Crystal, Symmetry, Method, Calculated E_g (direct) [eV]
TiAuIn, No. 216, TPSSh, 1.103